DFT results

Compound & Space group & Functional & Density [g/cm³] & Cohesive energy [eV/atom] & States at Fermi level [per eV per atom] \\
\hline
ScMnCo & Imma & r²SCAN & 5.85 & 4.23 & 0.56 \\